Relaxed structures from a DFT study of these cases:
- F on N's site with added H near the interface of Al2O3 on GaN(0001)
- F on N's site near the interface of Al2O3 on GaN(0001)

They can include metastable forms and reference structures, such as a clean host or a free molecule. Learned potentials proposed many of the starting structures, and made any amorphous part.

A periodic cell (Al52FGa75H5N74O79, charge +2, net moment 1 μB), relaxed in HSE06:
286
Lattice="11.4785 0 0 -0.4415 11.47 0 -0.3313 -0.3754 23.6772" pbc="T T T"
N 7.851 5.5 0.029
N 0.796 10.083 0.026
N 8.739 2.456 0.12
N 2.53 4.003 0.057
N 10.949 4.783 0.132
N 6.961 8.553 0.149
N 6.532 0.165 0.214
N 0.331 1.686 0.197
N 4.75 6.265 0.153
N 1.685 7.066 0.243
N 3.906 9.364 0.173
N 10.041 7.837 0.278
N 9.154 10.881 0.261
Ga 5.16 1.478 0.649
Ga 2.171 2.187 0.645
Ga 7.34 3.744 0.633
Ga 4.318 4.471 0.713
Ga 2.547 10.62 0.721
Ga 8.292 0.711 0.807
Ga 10.471 3.006 0.752
Ga 1.237 5.245 0.755
Ga 9.56 6.017 0.761
Ga 6.55 6.753 0.754
Ga 3.49 7.576 0.788
Ga 0.336 8.358 0.806
Ga 5.665 9.823 0.809
Ga 10.962 11.319 0.759
Ga 8.68 9.083 0.865
N 2.137 2.186 2.625
N 7.375 3.746 2.643
N 8.278 0.665 2.742
N 5.192 1.438 2.653
N 4.319 4.494 2.686
N 1.25 5.269 2.726
N 9.592 6.036 2.722
N 6.528 6.788 2.725
N 3.451 7.567 2.733
N 0.346 8.333 2.75
N 2.541 10.615 2.699
N 10.952 11.35 2.71
N 10.499 2.965 2.775
N 8.721 9.092 2.798
N 5.647 9.849 2.753
Ga 6.502 0.171 3.35
Ga 3.449 0.92 3.32
Ga 0.41 1.642 3.258
Ga 8.643 2.46 3.262
Ga 5.633 3.213 3.309
Ga 2.58 3.95 3.28
Ga 10.939 4.812 3.257
Ga 7.831 5.505 3.342
Ga 4.765 6.274 3.338
Ga 1.69 7.081 3.328
Ga 10.052 7.814 3.375
Ga 6.955 8.567 3.39
Ga 3.874 9.355 3.356
Ga 0.8 10.105 3.385
Ga 9.178 10.878 3.377
N 6.52 0.174 5.306
N 3.426 0.928 5.292
N 0.374 1.666 5.261
N 8.686 2.449 5.256
Ga 10.478 2.936 5.32
N 5.65 3.217 5.28
N 2.573 3.945 5.254
N 10.947 4.765 5.287
N 7.857 5.512 5.304
N 4.756 6.283 5.306
N 1.669 7.062 5.297
N 10.063 7.795 5.336
N 6.97 8.583 5.339
N 3.867 9.348 5.316
N 0.781 10.104 5.34
N 9.191 10.881 5.334
Ga 1.273 5.253 5.654
Ga 5.193 1.44 5.936
Ga 7.401 3.746 5.941
Ga 4.335 4.492 5.908
Ga 6.531 6.795 5.943
Ga 3.438 7.565 5.944
Ga 5.636 9.862 5.947
Ga 11.386 -0.094 5.995
Ga 8.285 0.659 5.952
Ga 2.117 2.188 5.953
Ga 9.602 6.026 5.979
Ga 0.338 8.321 5.969
Ga 8.744 9.088 5.969
Ga 2.547 10.619 5.964
H 10.867 3.185 7.266
F 1.66 5.276 7.622
N 8.309 0.682 7.902
N 5.183 1.447 7.886
N 2.094 2.192 7.925
N 7.444 3.74 7.89
N 4.355 4.495 7.861
N 9.58 6.033 7.93
N 6.528 6.817 7.889
N 3.414 7.571 7.904
N 0.334 8.314 7.93
N 8.768 9.101 7.92
N 5.638 9.882 7.894
N 2.531 10.619 7.917
N -0.069 -0.069 7.955
N 10.58 3.015 8.22
Ga 5.681 3.217 8.507
Ga 4.767 6.301 8.501
Ga 6.979 8.62 8.519
Ga 3.882 9.373 8.543
Ga 6.522 0.196 8.552
Ga 3.446 0.9 8.585
Ga 8.722 2.446 8.568
Ga 2.746 3.833 8.615
Ga 7.813 5.538 8.579
Ga 10.049 7.801 8.61
Ga 0.786 10.101 8.623
Ga 9.197 10.883 8.591
Ga 0.4 1.635 8.744
Ga 1.693 7.212 8.668
Ga 10.812 4.872 8.841
N 5.636 3.259 10.425
N 4.776 6.322 10.418
N 6.985 8.674 10.446
N 6.491 0.247 10.491
N 3.4 0.929 10.534
N 8.742 2.45 10.492
N 2.596 3.979 10.512
N 7.801 5.541 10.535
N 3.851 9.377 10.477
N 9.221 10.889 10.531
N 1.699 7.034 10.587
N 10.06 7.753 10.557
N 0.8 10.012 10.581
N 0.355 1.625 10.697
N 10.811 4.751 10.753
Ga 1.204 5.218 11.038
Ga 7.396 3.722 11.075
Ga 4.398 4.564 11.103
Ga 6.504 6.886 11.088
Ga 3.506 7.597 11.115
Ga 8.763 9.117 11.113
Ga 5.63 9.928 11.076
Ga 8.274 0.665 11.188
Ga 5.16 1.519 11.166
Ga 10.457 2.898 11.238
Ga 2.538 10.611 11.221
Ga 2.138 2.199 11.265
Ga 0.318 8.243 11.297
Ga -0.513 11.251 11.338
Ga 9.487 6.055 11.372
H 8.306 0.608 12.724
O 6.579 7.425 12.838
O 4.811 1.934 12.925
O 7.321 3.37 12.884
O 4.775 4.778 12.934
O 1.151 5.031 12.867
O 3.885 7.513 12.901
O 9.078 8.963 12.934
O 5.311 10.014 12.881
O 1.849 2.47 13.075
O 10.396 2.98 13.145
O -0.244 10.691 13.114
O 2.546 10.841 13.091
O 8.988 6.153 13.187
O 0.224 7.835 13.175
Al 8.125 7.7 13.699
Al 5.603 3.292 13.763
Al 0.511 3.607 13.83
Al 5.29 8.407 13.828
Al 8.704 2.911 13.938
Al 4.044 6.079 13.935
Al 0.858 6.378 13.972
Al 4.148 10.92 13.958
Al 10.565 9.196 14.112
Al 1.13 11.123 14.334
Al 2.832 2.394 14.571
O 8.656 1.326 14.763
O -0.283 5.231 14.832
O 2.452 6.2 14.779
O 6.966 8.642 14.87
O 5.538 0.487 15.016
O 4.132 3.571 15.009
Al 9.329 5.758 14.958
O 4.246 9.44 14.983
O 5.095 6.883 15.065
O 9.644 7.644 15.124
O 3.059 0.724 15.213
O 0.431 0.774 15.207
O 6.679 2.979 15.224
O 8.972 4.041 15.21
O 0.702 9.603 15.243
O 9.444 10.259 15.232
Al 10.153 0.513 15.386
O 1.359 3.143 15.384
Al 7.03 1.171 15.603
O 7.526 5.961 15.694
Al 7.967 9.655 15.961
Al 6.502 7.341 16.145
Al 7.456 4.233 16.309
Al 4.512 0.84 16.51
Al 2.436 6.499 16.523
Al -0.148 5.087 16.642
O 7.255 11.105 16.57
Al 0.623 1.988 16.663
Al 4.339 3.952 16.741
Al 4.072 9.168 16.672
O 10.328 1.478 16.844
O 0.747 6.54 16.861
O 2.599 8.219 16.859
Al 0.968 9.061 16.898
O 9.74 5.837 16.969
Al 9.609 7.62 17.049
O 7.965 8.292 17.101
O 6.148 1.449 17.211
O 3.802 2.358 17.283
O 5.913 4.515 17.375
O 3.219 5.205 17.426
O 5.324 8.062 17.361
O 0.018 3.586 17.525
O 10.758 8.906 17.453
O 3.982 10.759 17.471
O 8.503 3.834 17.787
Al 9.541 2.465 18.04
Al 7.139 0.374 18.087
O 1.51 1.413 18.15
O 1.546 9.847 18.474
Al 9.059 5.364 18.71
O 8.49 1.188 18.765
Al 3.273 2.312 18.968
O 9.69 7.212 19.015
Al 5.066 7.682 19.073
Al 10.277 9.325 19.129
Al 1.533 -0.027 19.209
Al 5.883 4.637 19.201
O 5.906 10.796 19.256
O -0.631 11.036 19.314
Al 0.303 3.471 19.391
O 2.131 3.677 19.389
Al 2.923 5.323 19.377
O 4.642 6.015 19.429
O 1.661 6.643 19.448
O 3.742 8.816 19.439
O 8.688 10.13 19.391
Al 4.092 10.653 19.362
O 10.55 2.208 19.505
O 10.696 4.959 19.479
O 3.389 0.597 19.607
Al 1.939 8.446 19.647
Al 9.86 0.512 19.685
O 4.797 3.271 19.668
O 7.526 5.205 19.71
Al -0.202 6.668 19.824
O 6.495 8.098 19.941
Al 7.11 9.688 19.865
O 0.109 8.504 20.087
O 1.58 -0.289 21.137
O 0.524 3.614 21.323
O 3.037 5.147 21.302
O 3.982 10.623 21.323
O 9.322 0.639 21.42
O 6.73 2.093 21.355
Al 5.232 2.938 21.532
O 5.799 4.766 21.527
O 2.036 8.642 21.469
O 3.404 2.28 21.55
O 8.955 3.859 21.594
Al 7.593 5.131 21.632
O 10.785 6.321 21.57
O 7.233 9.757 21.637
Al 3.166 0.45 21.654
O 8.016 6.918 21.727
O 4.831 7.643 21.743
O 10.029 9.262 21.74
Al 2.235 3.641 21.826
Al 0.478 9.585 21.75
Al 8.345 2.137 21.894
Al 10.6 4.522 21.9
Al 6.629 8.068 21.88
Al 4.479 5.898 21.961
Al 3.663 9.002 21.988
Al 9.622 7.53 22.125
Al 8.762 10.472 22.113
H 6.225 -0.249 22.872
H -0.045 1.301 22.854
H 1.352 6.726 22.901
N 3.097 0.502 23.637
N 5.255 2.858 23.64

A periodic cell (Al52FGa75H5N74O79, charge +1), relaxed in HSE06:
286
Lattice="11.4785 0 0 -0.4415 11.47 0 -0.3313 -0.3754 23.6772" pbc="T T T"
N 7.861 5.496 0.039
N 0.797 10.088 0.035
N 8.744 2.454 0.109
N 2.531 4.001 0.072
N 10.956 4.785 0.123
N 6.546 0.168 0.234
N 0.336 1.682 0.177
N 4.755 6.266 0.153
N 6.965 8.554 0.152
N 3.911 9.363 0.179
N 1.686 7.061 0.255
N 10.045 7.833 0.286
N 9.159 10.889 0.28
Ga 5.166 1.478 0.66
Ga 2.161 2.18 0.667
Ga 7.362 3.735 0.663
Ga 4.328 4.468 0.717
Ga 2.55 10.621 0.731
Ga 8.305 0.729 0.847
Ga 10.479 3.003 0.752
Ga 1.229 5.239 0.786
Ga 9.575 6.006 0.786
Ga 6.558 6.75 0.762
Ga 3.491 7.573 0.797
Ga 0.339 8.36 0.818
Ga 5.671 9.826 0.821
Ga 10.968 11.336 0.79
Ga 8.686 9.085 0.877
N 2.118 2.172 2.637
N 5.194 1.436 2.656
N 10.509 2.966 2.709
N 7.412 3.726 2.671
N 4.34 4.488 2.678
N 1.239 5.257 2.749
N 9.61 6.02 2.743
N 6.533 6.787 2.728
N 3.45 7.562 2.738
N 2.547 10.61 2.702
N 10.957 11.376 2.737
N 8.295 0.692 2.778
N 0.349 8.338 2.756
N 8.726 9.092 2.804
N 5.652 9.852 2.762
Ga 3.444 0.921 3.323
Ga 0.361 1.696 3.345
Ga 5.659 3.206 3.313
Ga 2.594 3.935 3.264
Ga 10.923 4.744 3.338
Ga 4.767 6.269 3.342
Ga 1.683 7.071 3.337
Ga 6.516 0.181 3.36
Ga 8.737 2.481 3.367
Ga 7.839 5.498 3.35
Ga 10.057 7.806 3.38
Ga 6.96 8.566 3.398
Ga 3.877 9.351 3.366
Ga 0.799 10.117 3.391
Ga 9.184 10.883 3.392
N 2.605 3.921 5.211
N 6.53 0.173 5.315
N 3.439 0.915 5.29
N 0.355 1.702 5.316
N 8.766 2.473 5.333
N 5.669 3.209 5.281
N 10.946 4.755 5.323
N 7.85 5.516 5.308
N 4.751 6.28 5.308
N 1.663 7.053 5.306
N 10.061 7.808 5.337
N 6.968 8.582 5.344
N 3.867 9.336 5.327
N 0.784 10.106 5.34
N 9.191 10.881 5.344
Ga 1.282 5.221 5.614
Ga 5.199 1.436 5.936
Ga 2.124 2.178 5.939
Ga 7.423 3.734 5.944
Ga 4.344 4.479 5.897
Ga 6.525 6.793 5.943
Ga 11.392 -0.078 5.986
Ga 8.298 0.682 5.957
Ga 10.528 2.976 5.987
Ga 9.604 6.032 5.962
Ga 3.423 7.551 5.954
Ga 0.335 8.325 5.973
Ga 8.742 9.095 5.971
Ga 5.636 9.862 5.952
Ga 2.549 10.614 5.964
F 1.736 4.99 7.48
N -0.086 -0.053 7.947
N 8.3 0.683 7.913
N 5.183 1.44 7.889
N 2.117 2.157 7.915
N 7.445 3.741 7.899
N 4.391 4.483 7.853
N 9.526 6.058 7.912
N 6.494 6.827 7.891
N 3.357 7.538 7.919
N 0.307 8.368 7.93
N 8.748 9.107 7.924
N 5.617 9.875 7.902
N 2.528 10.607 7.917
N 10.558 3.029 7.965
Ga 8.755 2.455 8.548
Ga 5.697 3.206 8.504
Ga 4.74 6.293 8.499
Ga 6.965 8.621 8.518
Ga 3.858 9.35 8.543
Ga 6.517 0.194 8.552
Ga 3.445 0.883 8.579
Ga 0.353 1.698 8.646
Ga 2.789 3.791 8.578
Ga 7.779 5.547 8.563
Ga 10.036 7.809 8.597
Ga 0.769 10.131 8.614
Ga 9.189 10.889 8.582
Ga 10.7 4.801 8.731
Ga 1.617 7.22 8.702
H 0.503 5.884 8.75
N 5.62 3.259 10.429
N 4.764 6.328 10.419
N 6.978 8.675 10.449
N 6.478 0.252 10.498
N 3.391 0.934 10.532
N 8.732 2.455 10.48
N 2.573 3.998 10.47
N 7.79 5.542 10.527
N 3.845 9.382 10.48
N 9.211 10.89 10.528
N 0.335 1.645 10.636
N 1.699 7.065 10.639
N 10.059 7.754 10.552
N 0.791 10.028 10.578
N 10.81 4.73 10.664
Ga 1.182 5.236 11.013
Ga 7.384 3.723 11.06
Ga 4.378 4.569 11.087
Ga 6.497 6.885 11.084
Ga 3.498 7.606 11.124
Ga 8.76 9.117 11.105
Ga 5.623 9.931 11.072
Ga 8.268 0.672 11.175
Ga 5.143 1.523 11.17
Ga 2.11 2.212 11.213
Ga 10.45 2.905 11.205
Ga 2.53 10.618 11.214
Ga 9.492 6.042 11.329
Ga 0.311 8.263 11.304
Ga -0.521 11.273 11.309
H 8.307 0.633 12.713
O 1.108 5.032 12.842
O 6.583 7.411 12.841
O 4.782 1.948 12.936
O 7.311 3.372 12.876
O 4.758 4.78 12.923
O 3.896 7.521 12.909
O 9.075 8.966 12.929
O 5.316 10.011 12.882
O 1.843 2.474 13.038
O 10.39 2.983 13.122
O -0.248 10.702 13.098
O 2.547 10.834 13.091
O 9.008 6.146 13.165
O 0.212 7.849 13.187
Al 8.135 7.69 13.687
Al 5.599 3.303 13.755
Al 0.508 3.597 13.807
Al 5.299 8.404 13.825
Al 8.703 2.908 13.917
Al 4.041 6.082 13.93
Al 0.843 6.377 13.956
Al 4.149 10.909 13.956
Al 10.563 9.204 14.097
Al 1.126 11.128 14.319
Al 2.849 2.394 14.523
O 8.653 1.328 14.758
O -0.287 5.23 14.832
O 2.44 6.198 14.761
Al 9.331 5.751 14.943
O 6.966 8.635 14.865
O 5.536 0.485 15.01
O 4.13 3.581 15.004
O 4.254 9.436 14.986
O 5.09 6.873 15.071
O 9.633 7.639 15.116
O 3.058 0.734 15.204
O 0.427 0.779 15.189
O 6.67 2.979 15.221
O 8.966 4.035 15.195
O 0.701 9.615 15.239
O 9.443 10.259 15.225
Al 10.151 0.514 15.375
O 1.369 3.136 15.353
Al 7.027 1.171 15.596
O 7.525 5.955 15.684
Al 7.967 9.649 15.952
Al 6.502 7.335 16.141
Al 7.456 4.23 16.301
Al 4.507 0.845 16.504
Al 2.434 6.501 16.508
Al 0.634 1.989 16.643
Al -0.148 5.089 16.639
O 7.254 11.099 16.561
Al 4.339 3.956 16.735
Al 4.074 9.168 16.674
O 10.333 1.48 16.831
O 2.598 8.222 16.847
O 0.747 6.542 16.86
Al 0.968 9.066 16.891
O 9.737 5.834 16.961
Al 9.608 7.616 17.042
O 7.964 8.287 17.094
O 6.151 1.444 17.206
O 3.81 2.362 17.286
O 5.915 4.514 17.375
O 3.222 5.213 17.415
O 5.327 8.062 17.362
O 10.757 8.905 17.445
O 0.031 3.583 17.509
O 3.981 10.762 17.468
O 8.507 3.829 17.778
Al 9.547 2.46 18.031
Al 7.142 0.368 18.079
O 1.509 1.405 18.131
O 1.545 9.847 18.471
Al 9.061 5.361 18.705
O 8.496 1.182 18.753
Al 3.291 2.319 18.974
O 9.691 7.212 19.004
Al 5.068 7.685 19.075
Al 10.278 9.324 19.123
Al 1.534 -0.024 19.204
Al 5.887 4.638 19.203
O 5.909 10.797 19.255
O -0.63 11.035 19.311
Al 0.311 3.474 19.381
O 2.137 3.679 19.369
Al 2.924 5.325 19.376
O 4.644 6.016 19.424
O 1.664 6.646 19.449
O 3.741 8.818 19.43
O 8.687 10.127 19.376
Al 4.093 10.655 19.364
O 10.556 2.209 19.495
O 10.706 4.962 19.455
O 3.39 0.601 19.603
Al 9.862 0.51 19.684
O 4.803 3.273 19.672
O 7.532 5.205 19.708
Al 1.936 8.449 19.65
Al -0.203 6.669 19.82
O 6.495 8.103 19.945
Al 7.114 9.692 19.872
O 0.107 8.504 20.084
O 1.582 -0.286 21.135
O 6.736 2.096 21.339
O 0.533 3.625 21.311
O 3.042 5.143 21.302
O 3.979 10.623 21.321
O 9.323 0.635 21.415
Al 5.241 2.94 21.547
O 5.805 4.771 21.527
O 2.035 8.648 21.47
O 3.405 2.283 21.551
O 8.962 3.859 21.588
Al 7.6 5.129 21.645
O 10.779 6.319 21.56
O 7.242 9.759 21.642
Al 3.165 0.453 21.665
O 8.017 6.919 21.729
O 4.83 7.645 21.74
O 10.029 9.264 21.747
Al 2.236 3.644 21.848
Al 0.476 9.592 21.763
Al 8.345 2.136 21.898
Al 10.606 4.521 21.91
Al 6.631 8.07 21.888
Al 4.481 5.899 21.967
Al 3.663 9.005 21.998
Al 9.624 7.528 22.137
Al 8.766 10.479 22.136
H -0.029 1.281 22.836
H 6.255 -0.242 22.892
H 1.348 6.711 22.913
N 3.1 0.503 23.642
N 5.27 2.857 23.642

A periodic cell (Al52FGa75H5N74O79, charge +2, net moment 1 μB), relaxed in HSE06:
286
Lattice="11.4785 0 0 -0.4415 11.47 0 -0.3313 -0.3754 23.6772" pbc="T T T"
N 7.864 5.507 0.045
N 0.799 10.1 0.039
N 8.746 2.466 0.116
N 2.534 4.013 0.084
N 10.961 4.796 0.129
N 6.548 0.183 0.238
N 0.344 1.695 0.189
N 4.756 6.276 0.165
N 6.966 8.564 0.155
N 3.912 9.377 0.184
N 1.691 7.073 0.262
N 10.048 7.843 0.29
N 9.161 10.898 0.287
Ga 5.168 1.491 0.667
Ga 2.166 2.196 0.685
Ga 7.364 3.747 0.667
Ga 4.326 4.48 0.735
Ga 2.552 10.636 0.734
Ga 8.308 0.74 0.849
Ga 10.483 3.015 0.755
Ga 1.232 5.252 0.792
Ga 9.579 6.016 0.788
Ga 6.562 6.761 0.765
Ga 3.496 7.587 0.802
Ga 0.344 8.372 0.817
Ga 5.676 9.84 0.821
Ga 10.971 11.347 0.791
Ga 8.689 9.094 0.879
N 5.2 1.454 2.669
N 2.128 2.199 2.664
N 10.517 2.978 2.715
N 7.414 3.74 2.679
N 4.337 4.502 2.705
N 9.622 6.03 2.746
N 6.543 6.8 2.734
N 3.465 7.581 2.746
N 2.556 10.632 2.709
N 10.967 11.389 2.741
N 8.303 0.703 2.783
N 1.248 5.275 2.76
N 0.361 8.353 2.757
N 8.736 9.102 2.807
N 5.664 9.87 2.765
Ga 3.452 0.941 3.334
Ga 0.368 1.708 3.346
Ga 5.663 3.223 3.324
Ga 2.59 3.963 3.301
Ga 10.936 4.756 3.339
Ga 7.852 5.512 3.349
Ga 4.78 6.285 3.346
Ga 1.698 7.09 3.333
Ga 6.524 0.198 3.361
Ga 8.743 2.494 3.359
Ga 10.07 7.816 3.373
Ga 6.97 8.581 3.395
Ga 3.889 9.374 3.362
Ga 0.81 10.131 3.389
Ga 9.194 10.894 3.387
N 6.539 0.196 5.323
N 3.447 0.944 5.311
N 0.37 1.708 5.318
N 8.771 2.484 5.325
N 5.669 3.231 5.301
N 2.589 3.967 5.283
N 10.965 4.76 5.329
N 7.873 5.53 5.311
N 4.774 6.297 5.316
N 1.696 7.084 5.302
N 10.084 7.814 5.334
N 6.985 8.598 5.347
N 3.889 9.37 5.327
N 0.806 10.119 5.345
N 9.208 10.889 5.345
Ga 1.276 5.276 5.656
Ga 8.316 0.693 5.943
Ga 5.209 1.456 5.945
Ga 7.438 3.75 5.934
Ga 4.35 4.506 5.915
Ga 6.551 6.807 5.937
Ga 3.463 7.585 5.94
Ga 5.659 9.883 5.947
Ga -0.068 -0.071 5.977
Ga 2.124 2.201 5.955
Ga 10.534 2.974 5.975
Ga 9.633 6.037 5.958
Ga 0.358 8.336 5.957
Ga 8.765 9.099 5.96
Ga 2.565 10.636 5.966
F 1.714 5.397 7.655
N -0.049 -0.075 7.944
N 8.323 0.675 7.906
N 5.197 1.46 7.923
N 2.114 2.202 7.94
N 10.536 2.965 7.942
N 7.456 3.757 7.893
N 4.362 4.507 7.879
N 9.621 6.028 7.913
N 6.548 6.831 7.89
N 3.462 7.604 7.907
N 0.361 8.317 7.924
N 8.791 9.089 7.918
N 5.66 9.9 7.908
N 2.551 10.636 7.933
Ga 6.553 0.21 8.533
Ga 8.756 2.453 8.525
Ga 5.702 3.242 8.49
Ga 7.851 5.557 8.54
Ga 4.792 6.311 8.496
Ga 7.002 8.629 8.508
Ga 3.907 9.396 8.543
Ga 3.454 0.921 8.579
Ga 0.349 1.688 8.64
Ga 2.733 3.858 8.613
Ga 1.74 7.242 8.64
Ga 10.08 7.785 8.589
Ga 0.796 10.108 8.606
Ga 9.222 10.876 8.551
Ga 10.825 4.736 8.689
N 5.716 3.333 10.416
N 4.796 6.319 10.421
N 6.999 8.691 10.441
N 6.586 0.234 10.496
N 8.744 2.464 10.465
N 2.617 3.977 10.527
N 7.845 5.607 10.506
N 10.08 7.754 10.54
N 3.867 9.388 10.489
N 9.271 10.862 10.499
N 3.196 0.873 10.552
N 0.307 1.643 10.64
N 10.823 4.742 10.65
N 1.714 7.032 10.561
N 0.788 9.983 10.571
Ga 7.492 3.831 11.038
Ga 1.196 5.22 10.991
Ga 4.407 4.566 11.111
Ga 6.522 6.906 11.073
Ga 3.521 7.588 11.101
Ga 8.786 9.104 11.095
Ga 5.648 9.925 11.086
Ga 8.416 0.644 11.151
H 3.953 1.09 11.186
Ga 10.451 2.924 11.199
Ga 5.802 1.702 11.337
Ga 2.024 2.254 11.264
Ga 9.537 6.063 11.333
Ga 0.322 8.225 11.28
Ga 2.489 10.519 11.252
Ga -0.489 11.257 11.31
H 8.365 0.628 12.692
O 7.29 3.3 12.819
O 1.094 5.045 12.829
O 6.593 7.415 12.832
O 4.877 1.919 12.851
O 3.891 7.524 12.893
O 9.087 8.966 12.918
O 5.341 10.009 12.889
O 4.751 4.77 12.954
O 1.815 2.489 13.096
O 10.361 2.995 13.112
O -0.233 10.711 13.096
O 2.558 10.837 13.106
O 9.004 6.141 13.159
O 0.23 7.851 13.166
Al 8.145 7.695 13.689
Al 5.548 3.301 13.792
Al 0.451 3.64 13.824
Al 5.316 8.389 13.83
Al 8.679 2.899 13.912
Al 4.025 6.097 13.931
Al 0.837 6.382 13.955
Al 4.161 10.869 13.956
Al 10.566 9.21 14.097
Al 1.113 11.15 14.342
Al 2.72 2.414 14.646
O 8.615 1.316 14.737
O -0.304 5.228 14.815
O 2.431 6.197 14.763
Al 9.318 5.75 14.947
O 6.968 8.632 14.861
O 5.481 0.508 14.996
O 4.091 3.524 15.015
O 4.262 9.418 14.989
O 5.095 6.873 15.057
O 9.638 7.639 15.105
O 2.986 0.748 15.241
O 0.385 0.799 15.187
O 6.657 2.987 15.2
O 8.95 4.029 15.182
O 0.688 9.63 15.241
O 9.427 10.257 15.215
Al 10.112 0.512 15.375
O 1.273 3.179 15.406
Al 6.994 1.162 15.592
O 7.516 5.951 15.672
Al 7.958 9.647 15.958
Al 6.502 7.333 16.145
Al 7.447 4.232 16.304
Al 4.47 0.846 16.515
Al 2.412 6.495 16.518
O 7.225 11.098 16.55
Al -0.167 5.052 16.633
Al 0.561 1.97 16.679
Al 4.059 9.157 16.682
O 10.274 1.453 16.843
Al 4.328 3.948 16.751
O 2.569 8.222 16.838
O 9.725 5.825 16.945
O 0.733 6.492 16.867
Al 0.962 9.104 16.901
Al 9.613 7.609 17.045
O 7.962 8.276 17.086
O 6.127 1.444 17.193
O 3.781 2.361 17.304
O 5.906 4.51 17.37
O 3.219 5.211 17.41
O 5.316 8.052 17.358
O 10.754 8.908 17.444
O -0.054 3.554 17.534
O 3.962 10.758 17.46
O 8.488 3.833 17.777
Al 9.534 2.471 18.049
Al 7.125 0.375 18.078
O 1.461 1.396 18.132
O 1.538 9.861 18.478
Al 9.054 5.363 18.707
O 8.47 1.191 18.764
Al 3.304 2.336 19.01
O 9.689 7.207 18.99
Al 5.061 7.687 19.079
Al 10.266 9.325 19.126
Al 1.515 -0.014 19.217
Al 5.885 4.647 19.206
O 5.889 10.802 19.248
O -0.646 11.031 19.328
Al 0.294 3.465 19.403
O 2.123 3.684 19.361
Al 2.915 5.328 19.384
O 4.637 6.017 19.421
O 1.66 6.65 19.448
O 3.73 8.82 19.42
O 8.669 10.127 19.362
Al 4.074 10.658 19.365
O 10.534 2.203 19.518
O 10.695 4.961 19.467
O 3.377 0.61 19.6
Al 9.839 0.507 19.689
O 4.805 3.281 19.676
O 7.526 5.212 19.709
Al 1.926 8.453 19.655
Al -0.207 6.669 19.819
O 6.486 8.112 19.946
Al 7.099 9.704 19.877
O 0.098 8.504 20.081
O 1.574 -0.274 21.143
O 0.531 3.627 21.321
O 3.039 5.146 21.306
O 3.967 10.629 21.319
O 9.308 0.635 21.42
O 6.731 2.104 21.353
O 3.401 2.293 21.545
O 5.801 4.781 21.533
O 2.028 8.656 21.472
Al 5.241 2.952 21.562
O 8.958 3.868 21.595
O 10.777 6.327 21.562
O 7.235 9.767 21.645
Al 3.159 0.462 21.673
Al 7.599 5.138 21.65
O 8.015 6.928 21.73
O 4.823 7.651 21.744
O 10.024 9.271 21.747
Al 0.47 9.602 21.766
Al 8.344 2.143 21.903
Al 2.232 3.652 21.864
Al 10.603 4.53 21.914
Al 6.628 8.077 21.89
Al 4.477 5.905 21.977
Al 3.656 9.012 22.003
Al 9.623 7.535 22.14
Al 8.76 10.483 22.144
H -0.012 1.296 22.847
H 6.255 -0.223 22.896
H 1.355 6.721 22.92
N 3.102 0.52 23.651
N 5.267 2.872 23.655
